Simulation summary

gas-phase dissociative electron attachment e⁻ + LaCp2(SiH3) → LaCp(SiH3)⁻ + Cp | B2GP-PLYP-D3(BJ)//ωB97X-D3(BJ) (remark: not checked against measurements; a ground state's spin is unsure) | thermochemical onset at 0 K 3.85 eV
reaction Ti(CH3)(NH2)Cp2* + H* → Ti(NH2)Cp2* + CH4* on N/Ti-terminated TiN(100) | rev-vdW-DF2 | d(Ti–C) at the transition state for the bond being cleaved 2.86 Å | C–H distance in the transition state, forming bond 1.55 Å | magnitude of the imaginary vibrational wavenumber at the saddle point, slab kept rigid 1177 1/cm | total net Bader charge of the adsorbed species in the TS geometry -0.16 e | ZPE correction to the forward barrier -0.01 eV
zinc-blende AlAs (F-43m), O on As's site next to O on As's site, charge +2, C2v symmetry, atom: the other of the defect's two O, with 3 Al as neighbours | r2SCAN (remark: further local modes may be missing) | single-atom spring constant k_max along the stiffest direction with all other atoms clamped 11.4 eV/Å² | intermediate principal value of the onsite force-constant tensor Φ_ii (all other atoms clamped) 10.0 eV/Å² | minimum principal value of the onsite force-constant tensor Φ_ii (all other atoms clamped) 6.14 eV/Å²
clean (110) surface of tungsten, O atom (in C5H7CuO2; bonded to C and Cu) of the adsorbed product of the step Cu(acac)2 → Cu(acac)* + acac*, surface coverage 0.88 nm⁻² | r²SCAN+rVV10 (remark: the product may have lower forms) | O–C bond length 1.25 Å | O–Cu bond length 1.97 Å | vertical offset Δz from the highest non-H atom of the pre-adsorption surface 3.4 Å